At the GGA-PBEsol level, Rb2Li2SeS (space group P4mm) (1 + 1 superlattice) shows a CBM effective mass of 0.28 m₀. According to optB88-vdW, a 2D form of tantalum disulphide (two layers, turned 180°, S over S) has a density of electronic states g(E) within roughly 0.2 eV on either side of the Fermi level of 0.801 states/eV per atom and a bilayer binding energy of 0.352 J/m^2. At the GGA-PBEsol level, TaNb5C3N3 (space group P-62m) (2 + 2 superlattice) shows a volume per atom of 11 Å³ per atom. According to HSE06 hybrid DFT, a 2D form of SbBiSeTe2 (two layers, parallel, Te over Se) (remark: doubtful) has an electron affinity (EA) of 4.4 eV. At the GGA-PBE level, HfZrN2 (space group P-6m2) shows a formation energy from the elements of -1.7 eV atom⁻¹. According to rev-vdW-DF2, a sheet of Ge2SbScSe5 (two layers, turned 180°, Se over a deeper Se) has a lattice parameter a of 3.967 angstrom, a mean nearest-neighbor separation of 2.760 angstrom, a thickness between the outermost atoms of 29.25 angstrom and a centre-to-centre interlayer spacing of 16.13 angstrom. According to HSE06@PBE, Li3PSe2S2 (space group Fmm2) (1 + 1 superlattice) has a calculated band gap of 3.3 eV. According to DFT-LDA, a 2D form of SbGaSe2S (two layers, turned 180°, Se over S) has a bilayer binding energy of 0.111 J/m^2. According to PET-MAD-S 1.6 (machine-learned potential), Ta4Si3Ge (space group Pmmm) has a volume per atom of 16 Å³ per atom. According to HSE06@PBE, a 2D form of stannic selenide has a calculated minimum direct energy gap of 1.755 eV. According to GGA-PBE, Ti2Ta2CN (space group Cmmm) (1 + 1 superlattice) has a mean bond length at the C site for 6-fold coordination of 2.118 angstrom. At the GGA-PBEsol level, Ba3SrSb2 (space group Immm) shows a density of electronic states g(E) within roughly 0.4 eV on either side of the Fermi level of 0.534 states/eV per atom. According to MACE-MPA-0 (machine-learned potential), PdPtNi2Zn4 (space group Pmmm) (1 + 1 superlattice) has an arithmetic mean of the Voigt and Reuss shear moduli of 46.16 GPa and an isotropic Young's modulus in the Voigt–Reuss–Hill (VRH) scheme of 124.9 GPa. According to PBE+D3(BJ), a sheet of VPO3 (two layers, parallel, O over a deeper O) has a centre-to-centre interlayer spacing of 5.726 angstrom. At the r2SCAN meta-GGA level, a 2D form of ZrSSe (two layers, turned 180°, Se over Zr) (remark: doubtful) shows an electron affinity (EA) of 5.2 eV. According to DFT-LDA, BaSrTiRuO6 (space group P4/mmm) (2 + 2 superlattice) (remark: doubtful) has a density of electronic states g(E) within roughly 0.4 eV on either side of the Fermi level of 0.380 states/eV per atom and a maximum site-projected spin moment of 0.041 μ_B.